DFT results

1. La2AsO2 (I4/mmm): WC (remark: without LO-TO splitting) ω<sub>max</sub>(Γ) 468 cm-1